- the reaction COH* → OH* + C* on Al-terminated Ni2Al3(10-11): harmonic transition-state theory on RPBE//rev-vdW-DF2 log₁₀ of the forward rate constant k_f (s⁻¹) at 200 °C 9.8, log₁₀ of the forward rate constant k_f (s⁻¹) at 300 °C 10.2, log₁₀ of the forward rate constant k_f (s⁻¹) at 400 °C 10.5, log10 of the reverse rate constant in s⁻¹ at 300 °C, per site at unit coverages -8.2
- amorphous HfO2 slab bearing 6.7 OH per square nanometer of surface, band of the antisymmetric deformation of CH3 bonded to Si (6 modes per cell) at the reacting site after the step O-H* + SiMe3(NMe2) → O-SiMe3* + HNMe2, cell area 1.2 nm²: r2SCAN+rVV10 (remark: not checked against measurements; one small patch, and a learned potential made the glass; the product may have lower forms) out-of-plane IR intensity per cell 3.2 km/mol
- CH3CHCH2 adsorbed on Si-terminated Mo5Si3(110): RPBE//rev-vdW-DF2 (remark: the same calculation in rev-vdW-DF2 missed its lab check on binding energies) harmonic-oscillator adsorption free energy at 10 Pa, 200 °C 0.65 eV, harmonic-oscillator adsorption free energy at 10 Pa, 300 °C 0.92 eV, harmonic-oscillator adsorption free energy at 10 Pa, 400 °C 1.19 eV
- a regular As-As bond with added 2 H near the interface of Al2O3 on As-terminated In0.5Ga0.5As(001), 1.2 Å into the In0.5Ga0.5As from interface 2, the lower As-terminated (001) face of In0.5Ga0.5As against Al2O3: TASK (remark: one site in one model; one charge is only metastable; the passivant doesn't stay bonded at the defect; includes a wider rearrangement of the stack; its depth differs with its charge; the same calculation in HSE06 missed its lab check) Fermi level position above the In0.5Ga0.5As VBM where the stable charge state changes between +2 and +1 -1.34 eV, Fermi level position above the In0.5Ga0.5As VBM where the stable charge state changes between +2 and 0 -1.02 eV
- amorphous phase of In-Ga-Zn-O with 1:4:1 cation stoichiometry, Ga atom (bonded to 5 O at 1.84 to 2.07 Å), non-defective cell, melt-quench realization 3: HSE06 on r2SCAN geometries (remark: such values missed their lab check; a learned potential made the glass; the sign means little, as η is near 1) ⁷¹Ga quadrupolar coupling constant C_Q -10.0 MHz
- amorphous ternary oxide containing indium and zinc in a mole ratio of 5 to 1, O atom (bonded to 4 In; 3.50 Å from the defect) at an O vacancy holding two H (charge +2; as one H on metal and a hydroxyl; the missing O was bonded to 2 In and 1 Zn; nearest metals Zn at 1.8 Å, In at 2.2 Å, In at 2.5 Å, In at 3.4 Å and In at 3.4 Å): LAK on r2SCAN geometries (remark: such values missed their lab check; a learned potential made the glass) oxygen-17 quadrupolar coupling C_Q 3.42 MHz
- amorphous ternary oxide containing indium and gallium in a mole ratio of 3 to 1, O atom (bonded to 2 In and 2 Ga at 1.93 to 2.47 Å), non-defective cell, melt-quench realization 7: r2SCAN (remark: such values missed their lab check; a learned potential made the glass) oxygen-17 quadrupolar coupling C_Q -2.41 MHz, EFG tensor asymmetry 0.86
- gas-phase dissociative electron attachment e⁻ + Ti(OMe)4(AsH3) → Ti(OMe)4⁻ + AsH3: PBE0-D3(BJ)//ωB97X-D3(BJ) (remark: not checked against measurements) thermochemical threshold at 0 K -0.20 eV
- SiH2Cl2 on TiN(111) capped by 1 ML F in the N lattice sites of the next layer, undissociated, 1.08 molecules/nm²: rev-vdW-DF2 (remark: not checked against measurements; an idealized termination) adsorption energy, defined as E(adsorbate/surface) − E(surface) − E(free adsorbate) -0.27 eV
- amorphous phase of In-Ga-Zn-O with 10:1:1 cation stoichiometry, In atom (bonded to 6 O; 3.68 Å from the defect) at interstitial H (charge -1; as H on metal; nearest metals In at 1.7 Å, In at 2.0 Å, In at 3.1 Å, In at 3.5 Å and Ga at 3.7 Å): r2SCAN (remark: such values missed their lab check, which had only other elements; a learned potential made the glass; usually not the lowest form at this charge) nuclear quadrupole interaction constant C_Q(¹¹⁵In) 175 MHz, EFG tensor asymmetry 0.51
- Bi(O2CCF3)3 crystal, molecules joined by long bonds, space group P21/c, 4 formula units per primitive cell: PBE0-D4//rev-vdW-DF2 (remark: the same calculation in rev-vdW-DF2 missed its lab check on differences between like compounds) E_sub (no ZPE or thermal corrections) 161.6 kJ/mol, Δ_subH at 298 K 156.0 kJ/mol, D4 contribution to ΔE_sub (static) 109.9 kJ/mol
- gaseous Mo(OOH)I3: ωB97X-D3(BJ) molecular dipole moment 2.38 D
- InN(000-1) surface with hydrogen adatoms, reaction Ga(C2H5)3(g) + H* → Ga(C2H5)2* + C2H6(g) (exchange with a surface group; the molecule's C atom bonds to the surface group's H atom, and the rest of the molecule stays on the surface) at a surface N atom, fractional H surface coverage 0.75, slab supercell with 1.30 nm² surface area per side: RPBE//r2SCAN+rVV10 (remark: not checked against measurements) activation energy from the adsorbed state 1.29 eV, apparent activation energy (TS relative to the separated reactants) 1.05 eV, activation energy of the reverse reaction starting from the adsorbed products 1.13 eV
- Ge(111) with a monolayer of F (one on each outermost Ge atom), etch step H(g) → H (on the site's neighbour Ge), with the surface's Ge-Ge parted (the first reaction of H• near the Ge-Ge back bond of (*Ge)2GeF2; once the site has reacted with 1 F2), 1.25 nm² surface cell: HSE06-D3(BJ)//r2SCAN+rVV10 (remark: not checked against measurements; an adsorbed atom starts beneath the surface) reaction energy ΔE_r (product relative to isolated reactants) -1.09 eV
- short-circuited Ru(0001)/wurtzite AlN(0001)/Ru(0001) capacitor, 8 cation planes thick, hcp Ru strained to fit the film, abrupt single-domain model, with 1/3 H added for each outermost cation at its top interface, polarized toward the top interface: TASK on r2SCAN+rVV10 geometries (remark: the same calculation in HSE06 missed its lab check) φ_Bn at the interface where P points from the electrode into the film 3.84 eV, electron barrier height for polarization directed toward the interface 3.93 eV, hole injection barrier at the electrode from which the polarization points away 2.17 eV, φ_Bp at the interface where P points from the film into the electrode 2.08 eV
- wurtzite GaN in P63mc, B on Ga's site next to a vacancy of Ga, charge -1, C1 symmetry, local vibrational mode: the 5th highest of 6 found about its light atoms, in a phonon gap: r2SCAN (remark: its lab check passed, but had no case like this) ¹¹B→¹⁰B isotope shift of the harmonic frequency for the defect's B atom 4.6 cm⁻¹
- In2O3 with an amorphous structure, O atom (neighbours In at 2.10 Å (which has 4 O), In at 2.14 Å (6 O), In at 2.17 Å (5 O), In at 2.52 Å (6 O); 2.51 Å from the defect) at an O vacancy with one H 3.3 Å away (charge 0; as H on metal; the missing O was bonded to 3 In; the metals nearest to the vacant site are In at 1.6 Å, In at 2.1 Å, In at 2.4 Å, In at 3.1 Å and In at 3.8 Å): r2SCAN (remark: a learned potential made the glass; this form is never the stable one in HSE06) atomic s spin population ρ_s in the PAW sphere 0.007 electrons, p-electron spin moment of the atom within its PAW sphere 0.056 electrons
- first transition state in the aqueous cleavage of the Si-N bond of Si(OSiH3)2(NH2)-NHSiH3 (a cluster model of silicon oxynitride) by HF2⁻ with NH4⁺, 3 further explicit waters, etchant at 1 mol/L, its parts already together, associative path; at this point: Si-F forms: B3LYP-D4/C-PCM interatomic distance r(Si-N) for the bond to the departing group 1.690 Å, magnitude of the imaginary frequency ν‡ 88 cm⁻¹, length of the forming Si–F bond 2.418 Å, angle between the incoming and leaving groups at the reaction center 79 degrees
- amorphous Si3N4 terminated with 4.3 F atoms and 4.3 NH groups per nm², etch step (*N)2(*NH)SiF + HF(g) → (*N)2SiF2···*NH2 (HF adding across the Si-N back bond (to *NH)), initial Si coordination: F 1.59, N 1.69, N 1.80, N 1.84 Å, cell area 1.16 nm²: r2SCAN+rVV10 (remark: this method missed its lab check on barriers; its edge-sharing tetrahedra may be unusually reactive; one patch of a glass that a learned potential made; one site of one small amorphous model; other bonds change too; the surface is metastable, as it has a lower form) E_a,rev 4.10 eV
- Al in Fm-3m, No. 225, randomly distributed substitutional Ag on Al sites, c = 12.0/100 per lattice site, no phonons, direction-averaged: LDA + Kubo-Greenwood on PBEsol geometries residual resistivity ρ_0 9.6 uOhm cm, specific residual resistivity of the defects ρ_0/c 0.80 μΩ cm per % of sites
- oxygen vacancy (V_O) close to the interface between amorphous La2O3 and amorphous SiO2, in a-La2O3 4.0 Å from interface 2, at a site bound to 4 La, Fermi energy at the a-La2O3 valence-band edge, against the isolated O2 molecule: HISS (remark: one site in one model; not converged with the cell's size; not checked against measurements) formation energy (q = +1) 2.42 eV, formation energy (q = -2) 16.67 eV
- gaseous BOF, name: fluorooxoboron: binary-encounter-Bethe (BEB) theory on G0W0 levels//ωB97X-D3(BJ) (remark: this method missed its lab check) maximum total EI cross section 4.08 Å²
- reaction Zr(CH3CH(CH2)CH3)Cp2Cl* → Zr(CH3C(CH2)CH3)Cp2Cl* + H* on Al-terminated D023-ZrAl3(110): harmonic transition-state theory on RPBE//rev-vdW-DF2 log₁₀ of the forward rate constant k_f (s⁻¹) at 200 °C 1.4, log₁₀ of the forward rate constant k_f (s⁻¹) at 300 °C 3.4, log₁₀ of the forward rate constant k_f (s⁻¹) at 400 °C 4.9, log10 of the reverse rate constant in s⁻¹ at 300 °C, per site at unit coverages 7.2
- Si(100)-(2×1), with one F on each dimer atom, etch step Br(g) → Br (on its neighbour Si), with the surface's Si-Si parted (the first reaction of Br• near the Si-Si dimer bond of (*Si)2(*SiF)SiF), 1.18 nm² cell: r2SCAN+rVV10 (remark: its electronic state is in doubt; other bonds change too; the etchant has already bound at the start; the saddle may be that of another motion) Si-Br separation at the saddle point (bond formed in the reaction) 2.67 Å, minimum possible magnitude of the TS imaginary frequency 126 cm⁻¹
- the reaction cyclo[C(CH2O)CHCHCHCH]* → cyclo[C(CH2)CHCHCHCH]* + O* on Ir(100): rev-vdW-DF2 (remark: not checked against measurements) surface reaction energy ΔE, each adsorbate in its own cell -0.23 eV
- the reaction WO2Cl2(g) + 3/2 Si2H6(g) → W(s) + SiCl2(g) + 2 SiO(g) + 9/2 H2(g): r2SCAN+rVV10//rev-vdW-DF2 (remark: this method missed its lab check, putting depositions too far uphill) ΔE_rxn (electronic) 3.96 eV, free energy of reaction, ΔG_r, at 200 °C and a partial pressure of 1 bar for each gas 0.76 eV, free energy of reaction, ΔG_r, at 300 °C and a partial pressure of 1 bar for each gas 0.16 eV, free energy of reaction, ΔG_r, at 400 °C and a partial pressure of 1 bar for each gas -0.45 eV
- the gas-phase dissociative electron attachment e⁻ + GaF3(SMe2) → GaF2(SMe2) + F⁻: CCSD(T)//ωB97X-D3(BJ) (remark: not checked against measurements) thermochemical threshold at 0 K 2.31 eV
- gas-phase ligand exchange Sc(N(CH3)2)3 + AlCl3 → Sc(N(CH3)2)2Cl + Al(N(CH3)2)Cl2: ωB97X-D3(BJ) ΔS_r(T = 298 K, P = 1 bar) 10.0 J/(mol K), ZPE contribution to the enthalpy of reaction 4.7 kJ/mol
- zinc-blende GaP in F-43m, S on P's site next to S on P's site, charge +1, spin 1/2, about C2v symmetry, nucleus: S with 4 Ga at 2.38 to 2.53 Å, part of the defect, 2.53 Å from the atom with the most spin, mean of 2 alike: PBEsol on HSE06 geometries (remark: this charge is never the stable one) ³³S NQCC 4.56 MHz, N↑ − N↓ in the atom's Voronoi cell 0.087 electrons
- electron-induced loss of a singly charged chlorine cation from gas-phase LaCl3(CO) leaving neutral LaCl2(CO) and 2 free electrons: ωB97M-V//ωB97X-D3(BJ) (remark: not checked against measurements) thermochemical threshold at 0 K 17.98 eV
- cubic diamond (C), substitutional titanium impurity (Ti_C), charge +1, spin 1/2, about C1 symmetry, nucleus: C with 4 C at 1.48 to 1.57 Å, 2.68 Å from the atom with the most spin: HSE06 A_iso(¹³C) 8.13 MHz, dipolar part of the ¹³C hyperfine interaction, (A∥ − A_iso)/2 0.67 MHz, N↑ − N↓ in the atom's Voronoi cell 0.004 electrons, s contribution to the site's PAW-sphere spin magnetisation 0.001 electrons, atomic p spin population ρ_p (PAW sphere) 0.002 electrons
- ionization equilibrium [Te(C3H2O4)(OH)5]⁻ ⇌ H⁺ + [TeO(C3H2O4)(OH)4]²⁻ in water, ligand, in any protonation state: malonate: PBE0-D3(BJ)/SMD//B3LYP-D4 with 12 explicit outer waters (remark: the same calculation in ωB97M-V/SMD missed its lab check; the method's mean absolute error on like measurements is 2.2 log units) acid ionization constant (pK_a) at 25 °C 6.3